α-cristobalite SiO2(101) with 4.9 single silanols per nm², band of the antisymmetric C-H stretch of CH2 bonded to two C (mixed with the antisymmetric C-H stretch of CH3 bonded to C; one mode per cell) at the reacting site after the step O-H* + Si(nPr)(OMe)3 → O-Si(nPr)(OMe)2* + MeOH, 1.6 nm² cell by r2SCAN+rVV10 (remark: not checked against measurements; the product may have lower forms) → IR band intensity per simulation cell (electric field along the surface normal) 2.2 km/mol
bare Si(001) slab with the (2×1) reconstruction, band of the bend of SiH bonded to two Cl and Ge (the higher in wavenumber of 2 such; one mode per cell) at the reacting site after the step SiH2Cl2(g) → SiHCl2* + H* (at the two atoms of one dimer (bare Ge and bare Ge)), lateral cell size 2.4 nm² by DFT-PBEsol (remark: not checked against measurements; the product may have lower forms) → IR band intensity per simulation cell (electric field along the surface normal) 0.7 km/mol